Simulation summary

Within GGA-PBE, orthorhombic titanium cobalt nickel germanide (Ti3Co2NiGe3) (Amm2) is found to have an atomic volume of 13.9 Å3/atom.
Within GGA-PBEsol, tetragonal strontium copper arsenide (SrCu2As2) (I4/mmm) is found to have a DOS within ~0.2 eV of E_F of 0.384 states/eV per atom.